We ran LDA on the (101) surface of Ti5Te4 (I4/m) (10.3 Å film) and found that its density of states within about 0.2 eV of the Fermi level is 1.045 states/eV per atom.
We ran HSE06 on a (110)-oriented IrCoGe2 surface (Fm-3m) (6.3 Å slab) and found that its net magnetic moment is 0.42 μB/atom.
We ran HSE06 on a neutral Pt antisite on the Ge site (site 2 of 3) in Sr2Pt3InGe4 (P-4m2) (30-atom supercell, elemental reference states) (remark: doubtful: it includes the strain energy of another functional's geometry) and found that its formation energy is 0.59 eV.
We ran BEEF-vdW on a Fe substitutional on Ni (site 1 of 2) in CaNi4O8 (R-3m) (1 of 8 replaced) and found that its net spin moment of the cell is 2.081 μB and its largest spin moment on one atom is 1.517 μB.